With r2SCAN, we obtain for Co₃FeGe₂Ti in R3m a net magnetic moment μ of 0.71 μB per atom.